DFT results

The reaction Cl* + H* → HCl(g) (recombinative desorption) at the two atoms of one dimer (Si-Cl and Si-H) on otherwise H-covered Si0.25Ge0.75(001)-2×1 (2.51 nm² cell) was studied in r2SCAN+rVV10 (remark: this method missed its lab check on barriers; one random arrangement of the alloy), where its activation barrier equals 2.75 eV, its reverse barrier (from the adsorbed products) equals 0.01 eV and its overall barrier (largest rise from any state to a later one, desorption included) equals 3.01 eV.
Within r2SCAN, the Σ5 (110)/(7-10)[001] asymmetric tilt grain boundary in bcc Nb (remark: not checked against measurements; may depend on the cell's size) is found to have a work of separation to the crystal's plain, relaxed faces of 3.40 J/m².
Within ωB97M-V//ωB97X-D3(BJ), Cl⁻ production by DEA to gas-phase HfH₂Cl with HfH₂ as the neutral fragment (remark: not checked against measurements; spin-contaminated) is found to have a thermochemical threshold energy at 0 K of 1.81 eV.
Within rev-vdW-DF2, adsorbed HCN on Si-terminated CoSi₂(111) is found to have a shortest bond from adsorbate C to surface Si of 1.95 Å, a shortest bond from adsorbate C to surface Co of 2.07 Å, a shortest bond from adsorbate N to surface Si of 1.74 Å, a shortest bond from adsorbate N to surface Co of 2.04 Å, a C-H bond length within the adsorbate of 1.10 Å and a C-N bond length within the adsorbate of 1.31 Å.